First-principles data

r²SCAN+rVV10 predicts that the etch step (*O)SiF3 + FNO(g) → *ONO + SiF4(g) (FNO breaking the last Si-O back bond; once the site has reacted with 2 HF) on a-SiO2 with 4.1 F atoms/nm² (at the Si that starts bonded to F at 1.56, F at 1.57, F at 1.57 and O at 1.60 Å, whose 1.60 Å bond breaks, 1.45 nm² cell) (remark: one patch of a glass that a learned potential made; one site of one small amorphous model; the surface is metastable, as it has a lower form) has a length of the new O-N bond in the product of 1.61 Å.